First-principles data

## amorphous ternary oxide containing indium and zinc in a mole ratio of 1 to 5, Zn atom (bonded to 4 O; 2.77 Å from the defect) at an O vacancy holding two H (charge +2; as one H on metal and a hydroxyl; the missing O was bonded to 4 Zn; nearest metals Zn at 1.9 Å, Zn at 2.0 Å, Zn at 2.2 Å, Zn at 2.4 Å and Zn at 2.7 Å)
LAK on r2SCAN geometries results
remark: such values missed their lab check; a learned potential made the glass
⁶⁷Zn NQCC (C_Q): 21.1 MHz

## amorphous ternary oxide containing gallium and zinc in a mole ratio of 1 to 1, Zn atom (bonded to 4 O at 1.91 to 2.11 Å), non-defective cell, melt-quench realization 6
LAK on r2SCAN geometries results
remark: such values missed their lab check; a learned potential made the glass
⁶⁷Zn NQCC (C_Q): -15.4 MHz

## amorphous ternary oxide containing indium and zinc in a mole ratio of 1 to 3, Zn atom (with a share of the trapped electrons; neighbours O at 1.91, 2.03 and 2.17 Å; nearest metal Zn at 2.55 Å; 1.9 Å from the defect) at an O vacancy holding one H (charge -1; as H on metal; the missing O was bonded to 1 In and 3 Zn; nearest metals Zn at 1.9 Å, Zn at 2.1 Å, Zn at 2.1 Å, In at 2.2 Å and Zn at 3.1 Å)
HSE06 on r2SCAN geometries results
remark: such values missed their lab check; a learned potential made the glass; it may ionize in a larger cell; metals trap two of the electrons, and in HSE06 such forms are almost never as stable as charge +1
⁶⁷Zn NQCC (C_Q): -25.5 MHz
asymmetry parameter η of the electric field gradient tensor: 0.72

## amorphous ternary oxide containing gallium and zinc in a mole ratio of 1 to 5, Zn atom (bonded to 4 O at 1.93 to 2.09 Å), non-defective cell, melt-quench realization 7
LAK on r2SCAN geometries results
remark: such values missed their lab check; a learned potential made the glass
⁶⁷Zn NQCC (C_Q): -18.4 MHz